With r2SCAN ΔSCF on r2SCAN+rVV10 geometries, we obtain for an N atom (bonded to 3 H, and to Al of the surface) of intact adsorbed NH3 on bare α-Al2O3 (0001) substrate (adsorbed at a surface density of 0.73 × 10¹⁴ per cm²) (remark: not checked against measurements) a core-level N 1s binding-energy shift (relative to N bonded to 3 H in gaseous NH3) of 1.84 eV, an initial-state part of the N 1s shift (relative to N bonded to 3 H in gaseous NH3) of 2.97 eV and a final-state (screening) part of the N 1s shift (relative to N bonded to 3 H in gaseous NH3) of -1.13 eV.
Calculations on a freestanding 0.95-nm-thick (111)-oriented thin film of cubic Ag (metallic silver) (Fm-3m) (4 ML thick) with DFT (r2SCAN) yield a relaxed interlayer spacing (layers 1 and 2 from the top) of 2.357 Å, a relaxed interlayer spacing (layers 2 and 3 from the top) of 2.337 Å and a relaxed interlayer spacing (layers 3 and 4 from the top) of 2.357 Å.